DFT results

| compound | symmetry | system | functional | surface energy [J/m^2] |
|---|---|---|---|---|
| C15 TaV2 | - | (311) face | r2SCAN | 2.85 |
| Al4Sb3As | P-43m | (110) face | r2SCAN+rVV10 | 0.78 |
| SrGd2O4 | Pnma | (001) face | r2SCAN | 0.90 |
| double perovskite La2MgSnO6 | - | (010) face | r2SCAN | 1.31 |
| La3Nb8O24 | C2/m | (10-1) face | r2SCAN | 1.04 |
| Y2O2(O2) | C2/m | (11-1) surface | r2SCAN | 0.99 |
| Nb3Se4 | P63/m | (10-10) face | r2SCAN | 0.63 |
| Hf3TiO8 | P-1 | (-112) face | r2SCAN | 1.12 |
| Mn3Al2B2 | Cmmm | (101) face | r2SCAN | 1.85 |
| Fe7Co | R-3m | (0001) face | r2SCAN | 2.73 |
| BaSr3O4 | Pm-3m | (110) surface | r2SCAN | 0.76 |
| Hf2VIr3 | R-3m | (21-31) face | r2SCAN | 2.62 |